Simulation summary

When Cu₂Hg₂S₃Te [Cm] is calculated with r²SCAN, the mass density is 6.756 g/cm3, the mean nearest-neighbour (NN) spacing is 2.355 angstrom, the lattice parameter a is 13.63 angstrom, the unit-cell parameter b is 3.960 angstrom, the unit cell dimension c is 6.945 angstrom and the angle β between the conventional lattice vectors a and c is 99.46 degrees.
Experiment gives GdSBr (monoclinic, P21/c) a density of 5.62 g/cm³ (X-ray density). When GdSBr [P4/nmm] is calculated with PBEsol, the mass density is 6.514 g/cm3, the mean nearest-neighbour (NN) spacing is 2.778 angstrom, the lattice parameter a is 4.298 angstrom, the unit cell dimension c is 7.430 angstrom and the average of the 8 shortest interatomic distances from the Br site is 3.012 angstrom.
We ran r²SCAN on Tl3GaAlSb5 [Imm2] and found that its mass density is 6.462 g/cm3, its mean nearest-neighbour (NN) spacing is 2.770 angstrom, its lattice parameter a is 4.564 angstrom, its unit-cell parameter b is 4.565 angstrom, its unit cell dimension c is 32.53 angstrom and its average of the 4 shortest interatomic distances from the Tl site is 2.870 angstrom.
When In₄NPSb₂ [P3m1] is calculated with PBEsol, the mass density is 5.797 g/cm3, the mean nearest-neighbour (NN) spacing is 2.500 angstrom, the lattice parameter a is 4.189 angstrom, the unit cell dimension c is 14.10 angstrom and the average of the 4 shortest interatomic distances from the Sb site is 2.752 angstrom.